Calculated properties

Q: What does PBEsol give for Cd2Zn3Se3Te2 [R3m]?
A: The bulk modulus is 52 GPa.